DFT results

Within GGA-PBEsol, a (010) film of Fe2Co (about 8 Å thick ({110} on the underlying cubic axes), with Al for the outermost Fe) is found to have a work function of 4.6 eV.